First-principles data

PBE predicts that trigonal ZnMgSe2(11-20) [P3m1, #156] (4.1 Å thick film) has a mean distance to the nearest neighbour of 2.443 Å, a distance between the film's outermost nuclei of 2.548 Å and a shortest distance between two atoms of 2.397 Å.